{"compound": "α-cristobalite SiO₂(101) slab bearing 4.9 single silanols (≡Si-OH) per square nanometer of surface", "system": "band of the bend of OH bonded to Si (the 2nd highest in wavenumber of 6 such; one mode per cell) at the reacting site before the step Si-O-H* + HfCl4 → Si-O-HfCl3* + HCl (earlier: SiCl4 binds at O-H and loses Cl as HCl, then H2O replaces the grafted group's Cl with OH, releasing HCl (three times)), cell area 1.6 nm²", "method": "GGA-PBEsol", "remark": "such values missed their lab check in r2SCAN+rVV10", "harmonic frequency ω [cm⁻¹]": 1111}